Computed values

RPA@r2SCAN predicts that ordered Sr0.5Ca0.5AsP2 (space group No. 1) has an enthalpy of mixing ΔH_mix from the P-1 end members CaAsP2 and SrAsP2 of 4.875 meV per atom.